Calculated properties

formula, method, remark, energy change on exchange with a surface atom [eV]
single Ru adatom on Ta(110) with Si in a quarter of its top layer, r2SCAN+rVV10, the added element's arrangement is assumed, -0.403
isolated iridium adatom on the (100) surface of copper subjected to 3% tensile biaxial strain, r2SCAN+rVV10, -, -1.045
a single Mo adatom on Mo(110) with Ge in a quarter of its top layer, r2SCAN+rVV10, the added element's arrangement is assumed, -1.551